[HSE12] Mg₄Ag₅Zn (space group P4/mmm, #123), (110) face, d_slab = 9.2 Å: theoretical band gap = 0.00 eV
[r²SCAN] TaNbVO₆ (space group Cm, #8): volume = 12.5 Å³ per atom
[SCAN+rVV10] In2SnTe (space group I-42d), neutral Sn-on-Te antisite, 32-atom cell, from the pure elements (remark: doubtful: it includes the strain energy of another functional's geometry): formation energy = 1.04 eV
[GGA-PBEsol] Co5Ni (space group P-62m), (10-10) surface, 11.1 Å film: surface energy = 3.06 J/m²
[GAM] AgIn₅ (space group I4/mcm, #140), Pb(In) (9-fold site), on 1 of 20 sublattice sites: density of states within about 0.4 eV of the Fermi level = 0.417 states/eV per atom
[HSE] Zr₃TiO₈ (space group Pm, #6): volume = 13.7 Å³ per atom
[MACE-MPA-0 (machine-learned potential)] Sr2CaPbSe4 (space group P2/m): formation energy = -1.68 eV per atom
[GGA-PBEsol] Ti₂Se₃ (space group P2₁/m, #11): density of states within about 0.4 eV of the Fermi level = 0.686 states/eV per atom